According to HSE06 on r²SCAN geometries, an In atom (bonded to 6 O; to 5 O without the defect; 2.88 Å from the defect) at interstitial H (charge -1; as a hydroxyl; nearest metals Ga at 2.4 Å, Zn at 2.6 Å, Ga at 2.6 Å, In at 2.7 Å and In at 2.9 Å) in a-InGaZnO4 obtained at a quenching rate of 3 K ps⁻¹ (remark: such values missed their lab check, which had only other elements; a learned potential made the glass; metals trap two of the electrons, and in HSE06 such forms are almost never as stable as charge +1; includes a lasting rearrangement of the glass; the sign means little, as η is near 1) has a nuclear quadrupole interaction constant C_Q(¹¹⁵In) of 87 MHz.

At the LAK on r²SCAN geometries level, an In atom (bonded to 5 O; 3.96 Å from the defect) at interstitial H (charge -1; as a hydroxyl; nearest metals Ga at 2.6 Å, In at 2.6 Å, In at 2.6 Å, In at 2.7 Å and In at 3.2 Å) in amorphous oxide of In and Ga in the atomic ratio 1:1 (remark: such values missed their lab check, which had only other elements; a learned potential made the glass; it may ionize in a larger cell; metals trap two of the electrons, and in HSE06 such forms are almost never as stable as charge +1) shows a nuclear quadrupole interaction constant C_Q(¹¹⁵In) of 435 MHz.

According to r²SCAN, an In atom (bonded to 6 O; 3.83 Å from the defect) at an O vacancy (charge 0; the missing O was bonded to 3 In and 1 Zn; nearest metals In at 1.9 Å, In at 2.0 Å, In at 2.4 Å, Zn at 2.7 Å and Ga at 3.6 Å) in amorphous In-Ga-Zn-O (In:Ga:Zn = 4:1:1) (remark: such values missed their lab check, which had only other elements; a learned potential made the glass; it may ionize in a larger cell) has a nuclear quadrupole interaction constant C_Q(¹¹⁵In) of 182 MHz and a ηQ of 0.45.

According to LAK on r²SCAN geometries, an In atom (bonded to 6 O; 3.95 Å from the defect) at an O vacancy holding one H (charge -1; as H on metal; the missing O was bonded to 1 In and 2 Ga; nearest metals Ga at 1.8 Å, In at 2.0 Å, Ga at 2.7 Å, Ga at 3.0 Å and Ga at 3.5 Å) in amorphous In-Ga oxide (In:Ga = 3:1) (remark: such values missed their lab check, which had only other elements; a learned potential made the glass; it may ionize in a larger cell; metals trap two of the electrons, and in HSE06 such forms are almost never as stable as charge +1) has a nuclear quadrupole interaction constant C_Q(¹¹⁵In) of -193 MHz.

According to r²SCAN, an In atom (bonded to 4 O at 2.05 to 2.15 Å) in amorphous In-Ga-Zn-O (In:Ga:Zn = 3:1:2) (melt-quench model no. 1, without defects) (remark: such values missed their lab check, which had only other elements; a learned potential made the glass; the sign means little, as η is near 1) has a nuclear quadrupole interaction constant C_Q(¹¹⁵In) of 266 MHz and a ηQ of 0.95.

At the r²SCAN level, an In atom (bonded to 5 O at 2.14 to 2.21 Å) in amorphous In-Ga-Zn-O (In:Ga:Zn = 10:1:1) (melt-quench model no. 4, without defects) (remark: such values missed their lab check, which had only other elements; a learned potential made the glass) shows a nuclear quadrupole interaction constant C_Q(¹¹⁵In) of 180 MHz and a ηQ of 0.84.

At the HSE06 on r²SCAN geometries level, an In atom (neighbours O at 2.04, 2.11, 2.22 and 2.23 Å; H at 1.84 Å; nearest metal In at 3.14 Å; 1.84 Å from the defect) at an O vacancy holding one H (charge -1; as H on metal; the missing O was bonded to 2 In, 1 Ga and 1 Zn; nearest metals In at 1.8 Å, In at 1.9 Å, In at 2.7 Å, In at 3.3 Å and Ga at 3.6 Å) in amorphous In-Ga-Zn-O (In:Ga:Zn = 5:1:3) (remark: such values missed their lab check, which had only other elements; a learned potential made the glass; it may ionize in a larger cell; metals trap two of the electrons, and in HSE06 such forms are almost never as stable as charge +1) shows a nuclear quadrupole interaction constant C_Q(¹¹⁵In) of 285 MHz and a ηQ of 0.63.

According to HSE06 on r²SCAN geometries, an In atom (bonded to 5 O; 3.41 Å from the defect) at interstitial H (charge -1; as H on metal; nearest metals In at 1.7 Å, Zn at 2.3 Å, Ga at 3.0 Å, In at 3.4 Å and In at 3.4 Å) in amorphous In-Ga-Zn-O (In:Ga:Zn = 2:1:1) (remark: such values missed their lab check, which had only other elements; a learned potential made the glass; usually not the lowest form at this charge; the sign means little, as η is near 1) has a nuclear quadrupole interaction constant C_Q(¹¹⁵In) of -98 MHz.

At the HSE06 on r²SCAN geometries level, an In atom (bonded to 5 O; 3.08 Å from the defect) at interstitial H (charge -1; as H on metal; nearest metals Zn at 1.7 Å, Zn at 1.7 Å, Ga at 2.8 Å, Zn at 3.0 Å and In at 3.1 Å) in amorphous In-Ga-Zn-O (In:Ga:Zn = 5:1:6) (remark: such values missed their lab check, which had only other elements; a learned potential made the glass; usually not the lowest form at this charge) shows a nuclear quadrupole interaction constant C_Q(¹¹⁵In) of -213 MHz.

At the LAK on r²SCAN geometries level, an In atom (bonded to 6 O; 2.92 Å from the defect) at interstitial H (charge -1; as H on metal; nearest metals Zn at 1.6 Å, Zn at 1.9 Å, In at 2.9 Å, Zn at 3.0 Å and Zn at 3.0 Å) in amorphous oxide of In and Zn in the atomic ratio 1:3 (remark: such values missed their lab check, which had only other elements; a learned potential made the glass; usually not the lowest form at this charge) shows a nuclear quadrupole interaction constant C_Q(¹¹⁵In) of -227 MHz.

According to HSE06 on r²SCAN geometries, an In atom (bonded to 6 O; 3.50 Å from the defect) at interstitial H (charge -1; as a hydroxyl; nearest metals Ga at 2.3 Å, Zn at 2.5 Å, Zn at 2.5 Å, Zn at 2.5 Å and Ga at 2.6 Å) in amorphous In-Ga-Zn-O (In:Ga:Zn = 4:2:3) (remark: such values missed their lab check, which had only other elements; a learned potential made the glass; it may ionize in a larger cell; metals trap two of the electrons, and in HSE06 such forms are almost never as stable as charge +1) has a nuclear quadrupole interaction constant C_Q(¹¹⁵In) of -231 MHz.

At the HSE06 on r²SCAN geometries level, an In atom (bonded to 6 O; to 5 O without the defect; 3.84 Å from the defect) at an O vacancy (charge +2; the missing O was bonded to 4 In; nearest metals In at 2.2 Å, In at 2.3 Å, In at 2.3 Å, In at 2.7 Å and In at 3.6 Å) in In2O3 (amorphous) (remark: such values missed their lab check, which had only other elements; a learned potential made the glass; includes a lasting rearrangement of the glass; the sign means little, as η is near 1) shows a nuclear quadrupole interaction constant C_Q(¹¹⁵In) of -201 MHz.

According to LAK on r²SCAN geometries, an In atom (bonded to 6 O; 3.88 Å from the defect) at an O vacancy holding one H (charge -1; as H on metal; the missing O was bonded to 3 Ga; nearest metals Ga at 1.8 Å, Ga at 1.9 Å, Ga at 2.2 Å, Ga at 3.3 Å and Ga at 3.9 Å) in amorphous oxide of In and Ga in the atomic ratio 1:5 (remark: such values missed their lab check, which had only other elements; a learned potential made the glass; metals trap two of the electrons, and in HSE06 such forms are almost never as stable as charge +1) has a nuclear quadrupole interaction constant C_Q(¹¹⁵In) of 137 MHz.

According to HSE06 on r²SCAN geometries, an In atom (bonded to 5 O; to 6 O without the defect; 2.65 Å from the defect) at an O vacancy (charge +2; the missing O was bonded to 4 In; nearest metals In at 2.4 Å, Ga at 2.4 Å, In at 2.6 Å, In at 2.7 Å and In at 2.7 Å) in amorphous In-Ga-Zn-O (In:Ga:Zn = 3:1:1) (remark: such values missed their lab check, which had only other elements; a learned potential made the glass; the structure isn't a minimum in HSE06) has a nuclear quadrupole interaction constant C_Q(¹¹⁵In) of 216 MHz.